Simulation summary

## Au4InGe in No. 12
r2SCAN results
bare Drude plasma energy: 4.40 eV
smallest principal Drude plasma energy ħω_p: 3.44 eV
lowest bulk plasmon energy: 10.49 eV
plasmonic FOM (−Re ε/Im ε) at 633 nm: 0.62
fraction of incident sunlight absorbed by an opaque specimen: 30 %
T_lum (film thickness 10 nm): 21 %

## Sr3In9Sn2 in Immm
r2SCAN results
bare Drude plasma energy: 3.94 eV
smallest principal Drude plasma energy ħω_p: 3.76 eV
lowest bulk plasmon energy: 11.14 eV
plasmonic FOM (−Re ε/Im ε) at 633 nm: 0.26
fraction of incident sunlight absorbed by an opaque specimen: 31 %
T_lum (film thickness 10 nm): 17 %